First-principles data

At the rev-vdW-DF2 with HSE06 band edges level, interstitial Ar in rutile MgF2 (space group P42/mnm) (with the pure elements as reservoirs) (remark: a lower state may be missing; not checked against measurements) shows a midgap formation energy of 4.78 eV and a stable charge state q at midgap EF of 0.00 e.
At the r2SCAN + harmonic transition-state theory level, the oxygen vacancy (V_O) close to the interface of ZnO(11-20) with amorphous Al2O3 (0.5 Å into the ZnO from interface 1, total charge +2, reaction: H in the O vacancy + H on a nearby anion → the vacancy + H2) (remark: one path at one site in one model; the reactants have a lower arrangement; only H's modes are counted; no tunnelling; not checked against measurements) shows a ratio of forward rate constants for H and D, kf(H)/kf(D), at 125 °C of 2.6 and a ratio of forward rate constants for H and D, kf(H)/kf(D), at 400 °C of 2.0.
At the r2SCAN level, vacancy-mediated migration of cadmium in ZrN (space group Fm-3m, No. 225) (on Zr's site, paired with a vacancy of Zr) (remark: not checked against measurements; activation energies built on it missed their lab check) shows a 3D migration barrier of 4.02 eV and a peak energy of the highest impurity–vacancy exchange step, measured from the most strongly bound impurity–vacancy pair of 1.20 eV.
At the r2SCAN+rVV10 level, a surface N atom (bonded to 3 Si; 2.0 Å below the adsorbate-free surface's top heavy atom) beside reacted aniline (split into C6H6N (on Si) and H (on N)) on clean β-Si3N4(10-10) surface (coverage 0.76 per nm²) (remark: other products may be lower) shows a shortest N–Si bond of 1.73 Å and a length of the longest nitrogen–silicon bond of 1.76 Å.
According to r2SCAN, the oxygen vacancy with adjacent nitrogen substitution (2 N for 2 O) close to the interface of amorphous SiO2 on amorphous InGaZnO4 (model 2) (0.5 Å into the amorphous InGaZnO4 from interface 2) (remark: one site in one model; shallow levels aren't counted; involves a charge at which two N have bonded as N2 or its anion; the defect moves or rebonds away from this site; includes a wider rearrangement of the stack) has an energetically favored charge state with the Fermi level at the top of the valence band of amorphous InGaZnO4 of 6 e.
According to HSE06 (relaxed in HSE06), a-InGaZnO (In:Ga:Zn = 2:1:3) with one O atom replaced by F (at an O site originally bonded to Zn at 1.98 Å, Zn at 2.08 Å, In at 2.17 Å, In at 2.22 Å) (remark: a learned potential made the glass; not checked against measurements; one site in one model) has a Fermi level, counted upwards from the conduction band minimum, at which the ion takes two electrons and parts into a neutral O vacancy and a distant ion (charge +1) of 1.00 eV.
According to RPBE, the Ru monomer on a monolayer of Zn strained pseudomorphically to Cu(100) (remark: not checked against measurements; the adatom is metastable, as it's lower once it enters or rearranges the surface; the adatom is partly embedded, or the surface buckles under it; probably depends on the cell's size; functionals disagree on its spin; the added element's arrangement is assumed) has an activation barrier for atomic exchange between the adatom and the surface layer of 0.422 eV.
At the TASK level, interstitial O near the a-Al2O3/a-InGaZnO4 interface (1.5 Å into the amorphous InGaZnO4 from interface 2, bonded to 1 In + 2 O at charge +2, bonded to 1 Al + 1 Ga + 1 In + 1 Zn at charge -2) (remark: one site in one model; one charge is only metastable; the glass itself may hold the carrier; not converged with the cell's size; the same calculation in HSE06 missed its lab check) shows a defect level (+2/+1) above EV of a-InGaZnO4 of -0.80 eV.